{"formula": "orthorhombic Ag2HgSnSe2Te2", "sg": "Fmm2", "xc": "DFT (LDA)", "formation energy [eV/atom]": -0.12}
{"formula": "RbCaSbI6", "sg": "P312", "xc": "SCAN", "remark": "doubtful: it includes the strain energy of another functional's geometry", "formation energy [eV/atom]": -1.30}
{"formula": "tetragonal Hg5SSe4", "sg": "I4/mmm", "xc": "SevenNet-l3i5 (machine-learned potential)", "formation energy [eV/atom]": -0.03}
{"formula": "trigonal HfZrTiTe6", "sg": "P312", "xc": "BEEF-vdW", "formation energy [eV/atom]": -0.77}
{"formula": "GeSb2SeTe3", "sg": "R3m", "xc": "DFT-HSE06", "remark": "doubtful: it includes the strain energy of another functional's geometry", "formation energy [eV/atom]": -0.11}
{"formula": "monoclinic InGaBSb3", "sg": "Cm", "xc": "PET-MAD-S 1.6 (machine-learned potential)", "formation energy [eV/atom]": 0.06}
{"formula": "trigonal LaPtBiO6", "sg": "P312", "xc": "DFT-r2SCAN", "formation energy [eV/atom]": -1.69}
{"formula": "orthorhombic TaIrAu", "sg": "Imm2", "xc": "DFT-r2SCAN", "formation energy [eV/atom]": -0.37}
{"formula": "orthorhombic Cd4HgSe2Te3", "sg": "Imm2", "xc": "DFT-HSE06", "formation energy [eV/atom]": -0.59}
{"formula": "InGa2Sb3", "sg": "Imm2", "xc": "DFT-r2SCAN", "formation energy [eV/atom]": -0.23}
{"formula": "ZnSiO3", "sg": "Ibam", "experimental value": "ZnSiO3 (phase not stated): formation enthalpy -1260 kJ/mol (298 K)", "xc": "r2SCAN+D3(BJ)-ATM", "remark": "doubtful: it includes the strain energy of another functional's geometry", "formation energy [eV/atom]": -2.45}
{"formula": "orthorhombic AgAu2Cu5", "sg": "Cmmm", "xc": "PET-MAD-S 1.6 (machine-learned potential)", "formation energy [eV/atom]": 0.00}